{"formula": "the reaction CH3CH(CH3)NC(CH3)NC(CH3)2O* → CH3CH(CH3)NC(CH3)NC(CH3)CH3* + O* on Cu(111)", "xc": "harmonic transition-state theory on optB88-vdW//rev-vdW-DF2", "remark": "the same calculation in rev-vdW-DF2 missed its lab check on barriers", "log10 of the forward rate constant in s⁻¹ (200 °C)": 4.0, "log10 of the forward rate constant in s⁻¹ (300 °C)": 5.7, "log10 of the forward rate constant in s⁻¹ (400 °C)": 7.0, "log10 of the backward rate constant in s⁻¹ (300 °C, per site at unit coverages)": 13.1}
{"formula": "amorphous In-Ga-Zn oxide (In:Ga:Zn = 4:2:3)", "case": "O atom (bonded to 2 In and 1 Ga at 1.84 to 2.14 Å), defect-free, quenched sample 2", "xc": "HSE06 on r²SCAN geometries", "remark": "such values missed their lab check; a learned potential made the glass; the sign means little, as η is near 1", "quadrupole coupling C_Q of ¹⁷O [MHz]": -3.48}
{"formula": "O vacancy with two H inside, in amorphous GaZnO (cation ratio Ga:Zn = 1:1)", "case": "mean value over the sites", "xc": "HSE06 (relaxed in HSE06) + transition-state theory with r²SCAN prefactors", "remark": "a learned potential made the glass; not checked against measurements", "log10 of the lowest-barrier hop's rate per second (charge 0, from two H on metals to one H on metal and a hydroxyl, at 100 °C)": -6.7, "log10 of the lowest-barrier hop's rate per second (charge 0, from two H on metals to one H on metal and a hydroxyl, at 250 °C)": -1.1, "log10 of the lowest-barrier hop's rate per second (charge 0, from two H on metals to one H on metal and a hydroxyl, at 400 °C)": 2.1}
{"formula": "F⁻-induced Si–N bond scission in SiF3-NH2 (a cluster representing silicon nitride) in water", "case": "explicit solvation by 3 further H2O, 1 mol dm⁻³ etchant, by an associative mechanism", "xc": "LC-ωPBE-D3(BJ)/SMD//B3LYP-D4", "remark": "this method missed its lab check; rough, as its top isn't a saddle; ωB97M-V's Si-N barriers are far below those from measured etch rates", "Gibbs energy barrier at 25 °C (largest rise from the reactants or any minimum reached first) [kJ/mol]": 44.2, "log10 of the Eyring rate per bond in s⁻¹ (25 °C, 1 mol/L of etchant)": 5.1}